Within PBEsol on r2SCAN+rVV10 geometries, SrSnO3 with the perovskite structure (Pnma phase, (110) film biaxially strained by +2%, pseudocubic setting with a ≤ b) (remark: not checked against measurements) is found to have a mean Born effective charge of O along a of -2.27 e, a mean Born effective charge of O along b of -2.27 e and a mean Born effective charge of O along c of -2.30 e.